First-principles data

compound & space group & theory & result \\
\hline
C14H13NO & Pc, No. 7 & r²SCAN+rVV10 & per-atom electron population of the occupied C(2p) states 2.8; VBM-referenced center of mass of the occupied C 2p partial DOS -5.29 eV; per-atom electron population of the occupied H(1s) states 0.6; VBM-referenced center of mass of the occupied H 1s partial DOS -6.66 eV; per-atom electron population of the occupied O(2p) states 4.7; VBM-referenced center of mass of the occupied O 2p partial DOS -5.83 eV \\
Ba2HfO6Th & I4/m, No. 87 & r2SCAN meta-GGA & per-atom electron population of the occupied Hf(5d) states 1.8; VBM-referenced center of mass of the occupied Hf 5d partial DOS -2.53 eV; per-atom electron population of the occupied O(2p) states 5.0; VBM-referenced center of mass of the occupied O 2p partial DOS -1.53 eV \\